formula	functional	direct absorption edge (α = 1 μm⁻¹) [eV]	computed excess of the optical onset over the energy gap [eV]	direct absorption edge (α = 10 μm⁻¹) [eV]	linear absorption coefficient (direct transitions, 589 nm) [per μm]	limiting efficiency of a 0.5-micrometre-thick solar cell based on the direct absorption spectrum [%]
andrémeyerite (BaFe2Si2O7)	r2SCAN+U shifted to the HSE06 gap	3.88	0.55	6.01	0.00	0.2